First-principles data

With r2SCAN+rVV10, we obtain for a surface N atom (bonded to H and Si, and to O of the adsorbate; donating an H bond to O; 1.3 Å below the adsorbate-free surface's top heavy atom) beside adsorbed atomic O on β-Si3N4 (0001) facet functionalized with OH at 6.0/nm² and NH at 6.0/nm² (θ = 0.67 nm⁻²) (remark: the surface is metastable, as it has a lower form; a bond of the surface opens) a r(N-H) of 1.01 angstrom, a r(N-Si) of 1.72 angstrom, a nitrogen–oxygen bond distance to the adsorbate of 1.44 angstrom and a H-to-acceptor separation in the H bond donated to oxygen of 2.13 angstrom.